DFT results

rhombohedral CdSiN2 [No. 160], (11-20) slab, 7.9 Å slab; DFT (PBE); surface energy γ: 0.28 J/m2
KInTe2 [I4/mcm]; DFT (PBEsol); a-axis lattice constant: 8.554 Å; c-axis lattice parameter: 7.271 Å; vs experimental value: a = 8.52, c = 7.39 Å
hexagonal NbMoAlC [No. 187], neutral C(i), supercell size: 32 atoms, reference: pure elements; PET-OMat-S (machine-learned potential); ΔEf: 1.04 eV
trigonal LiNiO6I [No. 149], (11-20) slab, 5.0 Å slab; PET-MAD-S 1.6 (machine-learned potential); surface energy γ: 1.45 J/m2
cubic Al3InN4 [No. 221], C(N) (next to 6 Al), 6.25% C-doped; DFT-LDA; a-axis lattice constant: 4.228 Å; ⟨dNN⟩ (dopant site, 6-fold coordination): 2.088 Å; ΔV/V (per-atom volumes): 0.275 %
BiSbTe3 [Cm]; PBE+D3(BJ); a-axis lattice constant: 14.99 Å; lattice parameter b: 8.660 Å; c-axis lattice parameter: 11.21 Å
zircon-type TbVO4; HSE06 hybrid DFT; maximum site-projected spin moment: 5.891 Bohr magnetons
B27 TiSi; PET-OMAD-S (machine-learned potential); atomic volume: 14.5 Å3/atom
tetragonal Co2PtAl [No. 139], (100) slab, 7.3 Å slab; DFT (PBEsol); work function φ: 4.80 eV
AlN, (10-10) slab, 16.2 Å slab; DFT-LDA; E_vac − E_CBM: 2.89 eV; vs experimental value: AlN (P63mc): electron affinity 1.9 eV
rhombohedral AgCrTe2 [No. 160], neutral Te(Cr), supercell size: 28 atoms, reference: pure elements; r2SCAN meta-GGA (remark: doubtful: it includes the strain energy of another functional's geometry); ΔEf: 2.18 eV
tetragonal TiWCo6 [No. 123], Hf(Ti), sublattice concentration 1/4; DFT (PBE); a-axis lattice constant: 5.080 Å; c-axis lattice parameter: 3.601 Å; ⟨dNN⟩ (dopant site, 12-fold coordination): 2.595 Å; ΔV/V (per-atom volumes): 1.276 %
KNbO3 [Amm2], neutral K vacancy, 30-atom cell, from the pure elements; r2SCAN meta-GGA; ΔEf: 5.08 eV
rhombohedral KRbSn2O3 [No. 166]; DFT-LDA; elastic Debye temperature θD: 276.1 K
InAl2P2As [Imm2], (100) surface, 6.0 Å film; DFT (PBEsol); E_vac − E_CBM: 4.98 eV
zinc-blende GaSb [F-43m]; DFT (PBE) (remark: doubtful: the gap is so narrow that the bands may be crossed or inverted); calculated min. direct gap: 0.099 eV; vs experimental value: band gap 0.7 eV (ZnS type, 298 K)